DFT results

| compound | case | functional | remark | thermodynamically stable charge state for E<sub>F</sub> at the GaN valence band maximum [e] | thermodynamically stable charge state at E<sub>F</sub> = E<sub>CBM</sub> in GaN [e] |
|---|---|---|---|---|---|
| near-interface O vacancy in SiO<sub>2</sub>/GaN(1-100) | at a depth of 1.5 Å in amorphous SiO<sub>2</sub> from interface 1, 2-fold coordinated by Si | HISS | one site in one model; shallow levels aren't counted; the defect moves or rebonds away from this site | 2 | 0.00 |
| C at the Ga site near the GaN(0001) interface with Al<sub>2</sub>O<sub>3</sub> on top | depth 1.3 Å in the GaN, Ga-polar (0001) face against Al<sub>2</sub>O<sub>3</sub>, interface 1 | HISS | one site in one model; shallow levels aren't counted; includes a wider rearrangement of the stack | 1 | -3 |
| N vacancy with added H and F near the interface of Si3N4 on the polar faces of GaN | depth 1.2 Å in a-Si<sub>3</sub>N<sub>4</sub> from interface 1 with the Ga face (0001) of GaN | HSE | one site in one model; shallow levels aren't counted | 3 | 1 |